First-principles data

Q: What does DFT (PBEsol) give for Ruddlesden-Popper Sr5Ti4O13 with 2 Ba for Sr in 2 formula units (lowest arrangement found, stress-free, space group Cc, the ideal Ruddlesden-Popper cell's axes a ≤ b) (remark: not checked against measurements; functionals disagree on whether it's polar; includes local shifts around the defects)?
A: The mean Ti polar displacement ⟨u_a⟩ is 0.035 Å, the average polar displacement of Ti along b is 0.035 Å and the average polar displacement of Ti along c is 0.005 Å.

Task: estimate the DFT (PBEsol) result for potassium- and Ta-codoped perovskite BaTiO₃ (2 K for Ba, 2 Ta for Ti, 8 f.u.) (one quasi-random cell, stress-free, space group Cm, pseudocubic axes a ≤ b ≤ c) (remark: not checked against measurements; includes local shifts around the defects).
Answer: mean Ti polar displacement ⟨u_a⟩ 0.085 Å, average polar displacement of Ti along b 0.085 Å and average polar displacement of Ti along c 0.138 Å